OsPdSb (space group F-43m)
functional: HSE06 hybrid DFT
density of states within about 0.2 eV of the Fermi level: 0.393 states/eV per atom
mean Fermi velocity: 8.262 10⁵ m/s
shear modulus (Hill average): 61.05 GPa
Young's modulus (Hill average): 165.0 GPa
elastic constant C11: 260.5 GPa
elastic constant C12: 147.4 GPa

WGeSi (space group Fdd2)
functional: HSE06 hybrid DFT
density of states within about 0.2 eV of the Fermi level: 0.240 states/eV per atom